DFT results

Formula  Space group  Theory  Remark  Energy of mixing from RbNaCdO2 and CsNaCdO2 in the C2/c structure [meV/atom]
CsRbNa2Cd2O4  C2  r2SCAN  doubtful: the cell and its end members may not have kept one structure  3.866